First-principles data

Task: estimate the PBEsol on r²SCAN+rVV10 geometries result for Ruddlesden-Popper Sr4Ti3O10 with 2 La for Sr and 2 Na for Sr in 2 formula units (lowest arrangement found, stress-free, space group Pc, the ideal Ruddlesden-Popper cell's axes a ≤ b) (remark: not checked against measurements; the Ruddlesden-Popper cell can't hold tilts that may lower it; its symmetry isn't settled).
Answer: average BEC of Sr along a 2.45 e, average Sr Born charge Z* parallel to b 2.45 e, average c-axis Born charge of strontium 2.82 e, average BEC of Na along a 1.09 e, average Na Born charge Z* parallel to b 1.09 e and average c-axis Born charge of sodium 1.51 e